Simulation summary

With RPBE//rev-vdW-DF2, we obtain for the surface step Ir(CH₂CHCH₂)* + H* → Ir* + CH₃CHCH₂* on the Ir(100) surface (remark: the saddle is only one stage's, and another may be higher; DFT didn't follow the whole path; an earlier saddle may be higher) an Ea relative to separately adsorbed reactants of 1.24 eV.